Calculated properties

Rb3NiO2 (P41212) | DFT (r2SCAN) | nearest neighbours (Ni–O): 1.76 Å | nearest neighbours (Rb–O): 2.71 Å